Calculated properties

rhombohedral AlBr12Pr7 in R-3, rhombohedral / r²SCAN+rVV10 / volume: 34 Å³/atom
low-temperature phase manganese bismuth / r²SCAN / interband ε2 (0.5 eV): 55 / interband ε2 (0.75 eV): 31 / interband ε2 (1 eV): 18 / interband ε2 (1.25 eV): 15 / interband ε2 (1.5 eV): 15 / interband ε2 (2 eV): 14